Task: estimate the HSE06 on r²SCAN geometries result for an O atom (bonded to 2 In and 1 Ga; 2.79 Å from the defect) at an O vacancy (charge 0; the missing O was bonded to 2 Ga and 1 Zn; nearest metals Ga at 1.4 Å, Ga at 1.6 Å, Zn at 2.2 Å, Ga at 3.3 Å and In at 3.3 Å) in low-density non-crystalline InGaZnO4 (mass density 5.24 g/cm³) (remark: such values missed their lab check; a learned potential made the glass).
Answer: quadrupole coupling C_Q of ¹⁷O 5.71 MHz

Task: estimate the r2SCAN result for an O atom (bonded to 2 Ga and 1 Zn; 2.89 Å from the defect) at an O vacancy holding two H (charge +2; as one H on metal and a hydroxyl; the missing O was bonded to 1 Ga and 3 Zn; nearest metals Zn at 1.8 Å, Zn at 1.9 Å, Zn at 2.1 Å, Ga at 2.4 Å and In at 3.4 Å) in amorphous phase of In-Ga-Zn-O with 1:2:1 cation stoichiometry (remark: such values missed their lab check; a learned potential made the glass).
Answer: quadrupole coupling C_Q of ¹⁷O 5.44 MHz and field-gradient asymmetry η 0.55

Q: What does HSE06 on r²SCAN geometries give for an O atom (bonded to 1 In and 3 Zn; 3.46 Å from the defect) at an O vacancy holding one H (charge -1; as H on metal; the missing O was bonded to 2 In and 2 Zn; nearest metals Zn at 1.8 Å, In at 2.0 Å, Zn at 2.3 Å, In at 2.7 Å and In at 3.7 Å) in amorphous In-Ga-Zn oxide (In:Ga:Zn = 5:1:6) (remark: such values missed their lab check; a learned potential made the glass; it may ionize in a larger cell; metals trap two of the electrons, and in HSE06 such forms are almost never as stable as charge +1)?
A: The quadrupole coupling C_Q of ¹⁷O is 3.21 MHz.

Q: What does HSE06 on r²SCAN geometries give for an O atom (bonded to 3 In and 1 Zn; 2.80 Å from the defect) at an O vacancy holding one H (charge +1; as H on metal; the missing O was bonded to 1 In, 1 Ga and 1 Zn; nearest metals Ga at 1.9 Å, Zn at 2.3 Å, In at 2.6 Å, Zn at 3.0 Å and In at 3.5 Å) in amorphous phase of In-Ga-Zn-O with 4:2:3 cation stoichiometry (remark: such values missed their lab check; a learned potential made the glass)?
A: The quadrupole coupling C_Q of ¹⁷O is -2.38 MHz.

Q: What does HSE06 on r²SCAN geometries give for an O atom (bonded to 2 In and 1 Zn; 3.03 Å from the defect) at an O vacancy (charge 0; the missing O was bonded to 2 In and 1 Ga; nearest metals In at 2.0 Å, In at 2.4 Å, Ga at 2.6 Å, Zn at 3.1 Å and In at 3.8 Å) in amorphous phase of In-Ga-Zn-O with 1:1:2 cation stoichiometry (remark: such values missed their lab check; a learned potential made the glass)?
A: The quadrupole coupling C_Q of ¹⁷O is 6.38 MHz.

Task: estimate the HSE06 on r²SCAN geometries result for an O atom (bonded to 1 In and 3 Zn; 2.71 Å from the defect) at an O vacancy holding two H (charge +2; as one H on metal and a hydroxyl; the missing O was bonded to 2 In and 2 Zn; nearest metals Zn at 1.8 Å, Zn at 2.3 Å, In at 2.5 Å, In at 2.6 Å and Zn at 2.8 Å) in a-InZnO (In:Zn = 1:3) (remark: such values missed their lab check; a learned potential made the glass; the sign means little, as η is near 1).
Answer: quadrupole coupling C_Q of ¹⁷O 2.43 MHz

Task: estimate the LAK on r²SCAN geometries result for an O atom (bonded to 2 Ga and 1 Zn; 2.88 Å from the defect) at interstitial H (charge -1; as H on metal; nearest metals Ga at 1.7 Å, Ga at 2.0 Å, Ga at 2.5 Å, Zn at 2.9 Å and Ga at 3.1 Å) in amorphous Ga-Zn oxide (Ga:Zn = 5:1) (remark: such values missed their lab check; a learned potential made the glass; usually not the lowest form at this charge).
Answer: quadrupole coupling C_Q of ¹⁷O 3.17 MHz

Q: What does HSE06 on r²SCAN geometries give for an O atom (bonded to 3 In and 1 Zn at 2.10 to 2.35 Å) in amorphous phase of In-Ga-Zn-O with 3:1:2 cation stoichiometry (quenched structure 2, no defects) (remark: such values missed their lab check; a learned potential made the glass; the sign means little, as η is near 1)?
A: The quadrupole coupling C_Q of ¹⁷O is -1.47 MHz.

Task: estimate the LAK on r²SCAN geometries result for an O atom (bonded to 4 In at 2.11 to 2.63 Å) in amorphous phase of In-Ga-Zn-O with 4:1:1 cation stoichiometry (quenched structure 4, no defects) (remark: such values missed their lab check; a learned potential made the glass).
Answer: quadrupole coupling C_Q of ¹⁷O -3.14 MHz

Task: estimate the LAK on r²SCAN geometries result for an O atom (bonded to 4 In; 3.06 Å from the defect) at interstitial H (charge -1; as H on metal; nearest metals In at 1.8 Å, In at 1.8 Å, In at 3.2 Å, In at 3.3 Å and In at 3.5 Å) in amorphous phase of In-Ga-Zn-O with 10:1:1 cation stoichiometry (remark: such values missed their lab check; a learned potential made the glass; usually not the lowest form at this charge; includes a lasting rearrangement of the glass).
Answer: quadrupole coupling C_Q of ¹⁷O -2.64 MHz

Q: What does HSE06 on r²SCAN geometries give for an O atom (bonded to 2 Ga and 1 Zn; 3.39 Å from the defect) at interstitial H (charge -1; as H on metal; nearest metals Zn at 1.8 Å, In at 1.8 Å, Ga at 2.6 Å, Zn at 2.9 Å and Zn at 3.0 Å) in amorphous In-Ga-Zn oxide (In:Ga:Zn = 1:3:2) (remark: such values missed their lab check; a learned potential made the glass; usually not the lowest form at this charge)?
A: The quadrupole coupling C_Q of ¹⁷O is 5.62 MHz.

Task: estimate the HSE06 on r²SCAN geometries result for an O atom (neighbours Ga at 1.87 Å (which has 4 O), Ga at 1.92 Å (4 O), Ga at 2.12 Å (5 O); 3.95 Å from the defect) at an O vacancy (charge +2; the missing O was bonded to 1 In and 2 Ga; nearest metals Ga at 2.4 Å, In at 2.5 Å, Ga at 2.9 Å, Ga at 2.9 Å and Ga at 3.3 Å) in amorphous phase of In-Ga-Zn-O with 1:4:1 cation stoichiometry (remark: such values missed their lab check; a learned potential made the glass).
Answer: quadrupole coupling C_Q of ¹⁷O 4.59 MHz and field-gradient asymmetry η 0.73

Task: estimate the HSE06 on r²SCAN geometries result for an O atom (bonded to 1 Ga and 3 Zn at 1.81 to 2.05 Å) in amorphous phase of In-Ga-Zn-O with 1:1:4 cation stoichiometry (quenched structure 2, no defects) (remark: such values missed their lab check; a learned potential made the glass).
Answer: quadrupole coupling C_Q of ¹⁷O -1.89 MHz

Task: estimate the LAK on r²SCAN geometries result for an O atom (bonded to 3 In; 3.41 Å from the defect) at interstitial H (charge -1; as a hydroxyl; nearest metals In at 2.2 Å, In at 2.4 Å, In at 2.5 Å, In at 3.0 Å and In at 3.4 Å) in amorphous In2O3 (remark: such values missed their lab check; a learned potential made the glass; it may ionize in a larger cell; metals trap two of the electrons, and in HSE06 such forms are almost never as stable as charge +1).
Answer: quadrupole coupling C_Q of ¹⁷O 4.81 MHz

Task: estimate the LAK on r²SCAN geometries result for an O atom (bonded to 4 In; 3.38 Å from the defect) at interstitial H (charge -1; as a hydroxyl; nearest metals Zn at 2.5 Å, Zn at 2.6 Å, In at 2.7 Å, In at 2.9 Å and Zn at 2.9 Å) in amorphous phase of In-Ga-Zn-O with 2:1:3 cation stoichiometry (remark: such values missed their lab check; a learned potential made the glass; it may ionize in a larger cell; metals trap two of the electrons, and in HSE06 such forms are almost never as stable as charge +1; the sign means little, as η is near 1).
Answer: quadrupole coupling C_Q of ¹⁷O 1.01 MHz

Task: estimate the LAK on r²SCAN geometries result for an O atom (bonded to 3 Ga; 2.81 Å from the defect) at an O vacancy (charge 0; the missing O was bonded to 2 Ga; nearest metals Ga at 1.3 Å, Ga at 1.6 Å, Ga at 3.0 Å, Ga at 3.5 Å and Ga at 3.7 Å) in amorphous Ga2O3 (remark: such values missed their lab check; a learned potential made the glass; includes a lasting rearrangement of the glass).
Answer: quadrupole coupling C_Q of ¹⁷O 5.30 MHz

Task: estimate the r2SCAN result for an O atom (bonded to 1 In, 1 Ga and 2 Zn at 1.87 to 2.17 Å) in amorphous phase of In-Ga-Zn-O with 2:1:1 cation stoichiometry (quenched structure 1, no defects) (remark: such values missed their lab check; a learned potential made the glass).
Answer: quadrupole coupling C_Q of ¹⁷O 3.15 MHz and field-gradient asymmetry η 0.83

Q: What does HSE06 on r²SCAN geometries give for an O atom (bonded to 1 In and 3 Zn; 3.73 Å from the defect) at interstitial H (charge -1; as a hydroxyl; nearest metals Zn at 2.3 Å, Zn at 2.4 Å, In at 2.5 Å, In at 2.7 Å and In at 3.3 Å) in amorphous In-Ga-Zn oxide (In:Ga:Zn = 2:1:2) (remark: such values missed their lab check; a learned potential made the glass; metals trap two of the electrons, and in HSE06 such forms are almost never as stable as charge +1; includes a lasting rearrangement of the glass)?
A: The quadrupole coupling C_Q of ¹⁷O is 1.31 MHz.

Task: estimate the HSE06 on r²SCAN geometries result for an O atom (bonded to 1 In and 2 Zn; 2.74 Å from the defect) at interstitial H (charge -1; as H on metal; nearest metals In at 1.9 Å, In at 1.9 Å, In at 3.0 Å, In at 3.1 Å and In at 3.4 Å) in a-InZnO (In:Zn = 2:1) (remark: such values missed their lab check; a learned potential made the glass; the structure isn't a minimum in HSE06; usually not the lowest form at this charge).
Answer: quadrupole coupling C_Q of ¹⁷O -5.42 MHz

Task: estimate the r²SCAN with semicore states result for an O atom (bonded to 2 In and 3 Zn at 1.99 to 2.60 Å) in a-InZnO (In:Zn = 1:5) (quenched structure 1, no defects) (remark: such values missed their lab check; a learned potential made the glass; the sign means little, as η is near 1).
Answer: quadrupole coupling C_Q of ¹⁷O -2.85 MHz

Q: What does LAK on r²SCAN geometries give for an O atom (bonded to 4 In; 3.43 Å from the defect) at an O vacancy holding one H (charge +1; as H on metal; the missing O was bonded to 3 In and 1 Zn; nearest metals Zn at 1.9 Å, In at 2.2 Å, In at 2.6 Å, In at 2.7 Å and Zn at 2.7 Å) in a-InZnO (In:Zn = 1:1) (remark: such values missed their lab check; a learned potential made the glass; the sign means little, as η is near 1)?
A: The quadrupole coupling C_Q of ¹⁷O is 1.58 MHz.

Q: What does LAK on r²SCAN geometries give for an O atom (bonded to 2 In and 1 Ga; 3.19 Å from the defect) at an O vacancy holding one H (charge +1; as H on metal; the missing O was bonded to 3 In and 1 Ga; nearest metals In at 1.9 Å, In at 2.2 Å, In at 2.6 Å, Ga at 2.7 Å and In at 3.8 Å) in amorphous In-Ga-Zn oxide (In:Ga:Zn = 3:2:1) (remark: such values missed their lab check; a learned potential made the glass)?
A: The quadrupole coupling C_Q of ¹⁷O is 4.94 MHz.

Q: What does LAK on r²SCAN geometries give for an O atom (bonded to 3 Ga; 2.79 Å from the defect) at an O vacancy holding one H (charge -1; as H on metal; the missing O was bonded to 3 Ga; nearest metals Ga at 1.9 Å, Ga at 2.0 Å, Ga at 2.6 Å, Ga at 3.2 Å and Ga at 3.4 Å) in amorphous In-Ga oxide (In:Ga = 1:5) (remark: such values missed their lab check; a learned potential made the glass; metals trap two of the electrons, and in HSE06 such forms are almost never as stable as charge +1)?
A: The quadrupole coupling C_Q of ¹⁷O is 4.93 MHz.

Q: What does LAK on r²SCAN geometries give for an O atom (bonded to 1 In and 2 Ga at 1.83 to 2.12 Å) in amorphous In-Ga-Zn oxide (In:Ga:Zn = 2:2:1) (defect-free, quenched sample 4) (remark: such values missed their lab check; a learned potential made the glass)?
A: The quadrupole coupling C_Q of ¹⁷O is 4.50 MHz.

Task: estimate the LAK on r²SCAN geometries result for an O atom (bonded to 2 In and 1 Ga; to 1 In and 2 Ga without the defect; 3.71 Å from the defect) at an O vacancy (charge 0; the missing O was bonded to 1 In and 2 Ga; nearest metals In at 1.7 Å, Ga at 1.8 Å, Ga at 2.5 Å, Ga at 3.3 Å and In at 3.4 Å) in amorphous In-Ga oxide (In:Ga = 2:1) (remark: such values missed their lab check; a learned potential made the glass; includes a lasting rearrangement of the glass).
Answer: quadrupole coupling C_Q of ¹⁷O 6.05 MHz

Q: What does r²SCAN with semicore states give for an O atom (bonded to 1 Ga and 3 Zn at 1.81 to 2.20 Å) in a-GaZnO (Ga:Zn = 1:5) (quenched structure 1, no defects) (remark: such values missed their lab check; a learned potential made the glass)?
A: The quadrupole coupling C_Q of ¹⁷O is 3.44 MHz.

Task: estimate the r²SCAN with semicore states result for an O atom (bonded to 2 In, 1 Ga and 1 Zn at 1.91 to 2.32 Å) in amorphous phase of In-Ga-Zn-O with 3:1:1 cation stoichiometry (quenched structure 1, no defects) (remark: such values missed their lab check; a learned potential made the glass).
Answer: quadrupole coupling C_Q of ¹⁷O 2.68 MHz